thermal atomic layer deposition of MoSi₂ from MoCl₄, followed by SiH₄ and then H₂, on the Si-terminated (112) surface of tetragonal MoSi₂ (doses: 10 Pa for 2 s then 100 Pa for 10 s then 100 Pa for 10 s, with 5 s purges) was studied in a mean-field microkinetic model on optB88-vdW//rev-vdW-DF2 (worse than guessing on published processes) (remark: this model missed its lab check; some by-products' volatility is assumed; saturation is unsure, as dense layers rebuild the surface; self-limited growth; the amount may depend on the film's assumed reach), where its net Mo GPC at 400 °C equals 9.3 atoms/nm² and its net Si GPC at 400 °C equals 19 atoms/nm².
Within a mean-field microkinetic model on r²SCAN+rVV10//rev-vdW-DF2 (worse than guessing on published processes), thermal ALD of Mo on Mo(110) from Mo(CH2CHCHCH2)3, then O2, then H2 (doses: 10 Pa for 2 s then 100 Pa for 10 s then 100 Pa for 10 s, with 5 s purges) (remark: this model missed its lab check; depends on steps whose barriers are unknown; the precursor already loosens a ligand as it lands; the model has no sink for the precursor's carbon, so any that stays limits growth; saturation is unsure, as dense layers rebuild the surface; self-limited growth) is found to have a net Mo GPC at 300 °C of 1.4 atoms/nm² and a net Mo GPC at 400 °C of 1.7 atoms/nm².